Calculated properties

| formula | system | theory | remark | log10 of the uptake rate on H-terminated Si over that on SiO2 (150 °C) | log10 of the uptake rate on H-terminated Si over that on SiO2 (250 °C) |
|---|---|---|---|---|---|
| H-passivated Si(100)-2×1 surface (one H per dimer atom) relative to amorphous SiO2 with 4.1 OH groups per nm² | initial uptake of tricarbonyl(trimethylenemethane)ruthenium after the inhibitor trimethoxy(propyl)silane (100 Pa; a full layer wherever it stays), under 10 Pa of precursor | transition-state theory on ωB97M-V//r²SCAN+rVV10 (no better than guessing on published processes) | r2SCAN+rVV10 missed its lab check on sticking probabilities; first steps on ideal surfaces, not a film's selectivity; one patch of a glass that a learned potential made; the reference surface relaxed to a lower form; the slab has a lower form; this approach missed its lab check on selectivity; uptake on H-terminated Si is rough | -10.5 | -7.1 |